DFT results

triclinic CsTe<sub>4</sub>Se<sub>2</sub> (P1, #1) / r²SCAN+rVV10 / Bader volume averaged over Cs sites 38.5 Å3 / Bader volume averaged over Te sites 38.5 Å3 / Bader volume averaged over Se sites 34.9 Å3
monoclinic Rb<sub>3</sub>SbCl<sub>6</sub> (P2<sub>1</sub>/c, #14) / r²SCAN+rVV10 / VBM-referenced center of mass of the occupied Cl 3p partial DOS -2.07 eV